DFT results

compound  system  method  remark  result
epitaxial Pt strained to the in-plane lattice of Zn(0001)  -  RPBE  the same calculation in r2SCAN+rVV10 missed its lab check on wetting  energy cost per film atom of growing monolayer 1 from strain-free bulk metal (negative when wetting is favoured) -0.09 eV; formation energy per atom of monolayer 2 relative to the unstrained bulk metal 0.23 eV; formation energy per atom of monolayer 3 relative to the unstrained bulk metal 0.10 eV; change in surface energy on adding the first monolayer, relative to the bulk metal -0.24 J m-2; E_b per atom at 1 ML vs. free atoms (positive = bound) 4.92 eV; ΔE_bury per atom (first ML beneath one substrate layer) -0.34 eV
SiH3(ads) layer on ZrSi2(021) (Si-term., c < a < b)  simulation cell of 0.92 nm² in the surface plane  r2SCAN+rVV10//rev-vdW-DF2  not checked against measurements  adsorbate formation energy averaged over the layer, 7.6 nm⁻², with chemical potentials set by SiH4(g) and H2(g) -0.51 eV
the gas-phase dissociative electron attachment e⁻ + InCl(AsH3) → In(AsH3)⁻ + Cl  -  CCSD(T)//ωB97X-D3(BJ)  not checked against measurements  reaction threshold energy from thermochemistry at 0 K 4.06 eV
reaction Ru(acac)2(CO)2(g) + 10 SiHCl3(g) → RuSi(s) + 5 SiCl4(g) + 4 SiCl2(g) + 5 C2H2(g) + 2 CO(g) + 2 H2(g) + 2 HCl(g) + 4 H2O(g)  acac: acetylacetonate  rev-vdW-DF2  this method missed its lab check, putting depositions too far uphill  reaction energy from total electronic energies 19.83 eV; reaction free energy at 200 °C with each gas at 1 bar 9.81 eV; reaction free energy at 300 °C with each gas at 1 bar 7.89 eV; reaction free energy at 400 °C with each gas at 1 bar 5.98 eV
zircon-type HfSiO4  Bi_Hf defect, most favourable atomic arrangement for each defect charge  r2SCAN  not checked against measurements  lowest principal value of the defect elastic dipole, q = +1, Fermi energy at the valence-band maximum (expansion positive) 3.3 eV; middle principal elastic dipole moment at charge +1, Fermi level at VBM (sign convention: positive expands the crystal) 3.3 eV; P_max(q = +1, E_F = E_VBM), largest eigenvalue of the elastic dipole tensor (positive = expansion) 6.3 eV
an adatom of Cl on free-standing monolayer 2H-WSe2  -  r2SCAN+rVV10  such values missed their lab check  (+/0) donor level above the valence band -0.26 eV; (+/0) donor level below the conduction band 1.96 eV; vacuum-referenced (+1/0) charge transition level -5.61 eV; (0/-) acceptor level above the valence band 0.62 eV; (0/-) acceptor level below the conduction band 1.08 eV; vacuum-referenced (0/-1) charge transition level -4.72 eV
the gas-phase dissociative ionization e⁻ + ScCl2(NHMe) → ScCl(NHMe) + Cl⁺ + 2 e⁻  -  ωB97M-V//ωB97X-D3(BJ)  not checked against measurements  reaction threshold energy from thermochemistry at 0 K 18.37 eV
oxygen vacancy (V_O) in amorphous indium gallium zinc oxide with In:Ga:Zn = 1:3:2  number of atoms: 168, sample index: 6  DD-PBE0  a learned potential made the glass; not checked against measurements  (+2/0) charge transition level below the conduction band minimum, between the most stable site of each charge state 0.56 eV